DFT results

r2SCAN+U+rVV10 predicts that MoTaThO₆ in Pna2₁, #33 has an enthalpy of formation of -3.21 eV/atom.
r²SCAN predicts that the (210) surface plane of Mg₃B₂N₄ in P2/c, #13 has a γ_surf of 0.75 J/m^2.
r²SCAN gives Pd6PtAu2Cd9 in Cmmm an atomic volume of 17.3 Å³ per atom.
r2SCAN+rVV10 predicts that PdSr₄O₅ in I4/m, #87 has an enthalpy of formation of -2.45 eV/atom.
r²SCAN predicts that Pd₃RbGeSi in Ima2, #46 has an incompressibility of 91 GPa.
r2SCAN+U gives MoNi₄Mg₁₄LiO₂₀ in P2₁/m, #11 an enthalpy of formation of -2.58 eV/atom.
r²SCAN predicts that the (221) surface plane of Zn₅Ni₄As₄ in P4̄3m, #215 (ISPIN = 1) has a γ_surf of 0.67 J/m^2.
r2SCAN+rVV10 predicts that the (001) surface plane of H₂SiCO in I2₁2₁2₁, #24 has a γ_surf of 1.57 J/m^2.
PBEsol gives K2Y2PtTiO8 in P21 an atomic volume of 13.6 Å³ per atom.
r2SCAN+D4 gives Ra6HgAs2 in C2/m a calculated energy gap of 0.00 eV.
r²SCAN predicts that the (010) surface plane of BiSn₂Pt₃Zr₂Lu in Imm2, #44 has a γ_surf of 1.66 J/m^2.
r2SCANh gives Ag15CuTaP15N32 in I-4 an enthalpy of formation of -0.22 eV/atom.